Computed values

At the hybrid DFT (HSE06) level, Heusler Co2MnSb in Fm-3m, cubic (3 GPa) shows a net spin moment of 1.50 μB/atom.

According to WC, cubic RbMgCl3 (biaxial ε∥ = -0.5%, (110) plane) has a lowest optical-branch frequency at the BZ center (negative for an imaginary mode) of 58.30 cm-1.